{"formula": "orthorhombic Ag2Ca", "sg": "Imma, #74", "case": "-2% biaxial strain in the (001) plane", "xc": "r²SCAN", "remark": "doubtful: the k-mesh, or the interpolation on it, may be too coarse", "density of states within about 0.2 eV of the Fermi level [states/eV per atom]": 0.350}
{"formula": "MgAgZn2Se4", "sg": "Ama2", "xc": "r²SCAN", "energy of formation [eV/atom]": -0.73}
{"formula": "monoclinic Sn2In5", "sg": "C2/m, #12", "case": "+0.5% uniaxial strain along [100]", "xc": "r²SCAN", "energy relative to the unstrained cell [meV/atom]": 0.049, "uniaxial stress, positive in tension [GPa]": 0.258}
{"formula": "tetragonal Al2PSb", "sg": "I-42d, #122", "case": "-2.4% uniaxial strain along [100], other dimensions held", "xc": "M06-2X", "computed smallest direct gap [eV]": 3.746}